Calculated properties

r2SCAN+rVV10 predicts that the (111) facet of cubic AgAu7 in Fm-3m has a surface energy of 1.2 J m⁻².
r2SCAN+rVV10 predicts that tetragonal Sn5SbTe4 in I4/mmm has an incompressibility of 48 GPa.